r2SCAN-D4//ωB97X-D3(BJ) run on gas-phase oxidative addition CoCp(CO) + NH3 → CoH(NH2)Cp(CO) (remark: the same calculation in ωB97M-V missed its lab check on transition metals' reaction enthalpies) finished: reaction enthalpy at 298 K = 13.7 kJ/mol